When the AlAgAu$_{2}$ (110) surface (space group P4/mmm) (4.4 Å thin film) is calculated with AM05, the D(E) averaged from about 0.2 eV below to about 0.2 eV above E$_{F}$ is 0.525 states/eV per atom.
When the (001) surface of B19 MoRh (space group Pmma) (19.1 Å film) is calculated with DFT-PBEsol, the D(E) averaged from about 0.2 eV below to about 0.2 eV above E$_{F}$ is 0.842 states/eV per atom.